DFT results

## amorphous SiCN:H with a hydrogen content of 39 at.% (simulation cell Si<sub>36</sub>N<sub>22</sub>C<sub>28</sub>H<sub>54</sub>), reaction Si-CH3 + NH3 → Si-NH2 + CH4 of one molecule with one Si-CH3 bond, one representative bond, no molecule present yet, d(Si–C) = 1.87 Å, attacked Si bound to 2 N + 2 C, leaving C to 3 H + 1 Si, angles to the bond at C = 107°, 111°, 115°
r2SCAN+rVV10 results
remark: the glass is a bond-switching model
Bader charge of the attacked Si: 2.91 e
Bader charge of the leaving C: -0.72 e